formula	space group	case	theory	remark	result
skippenite (Bi₂Se₂Te)	R3̄m, rhombohedral	+4.5% (112̄0) biaxial strain, out-of-plane dimension fixed	vdW-DF-cx	-	hole mass (harmonic mean over directions) 0.658 m_e
TiNb₃Ga₄	Pmm2, orthorhombic	+2% biaxial strain parallel to (001)	r²SCAN	-	longest distance from Nb to its first shell of neighbours 3.265 Å; strain normal to the (001) plane -1.242 %
InCr4NiSe8	F-43m	-	BEEF-vdW	doubtful	density of states within about 0.4 eV of the Fermi level 0.399 states/eV per atom; spin polarisation near the Fermi level 78.42 %; largest spin moment on one atom 3.027 μB
TeAsI	C2/m, monoclinic	-	rev-vdW-DF2	-	formation energy -0.26 eV per atom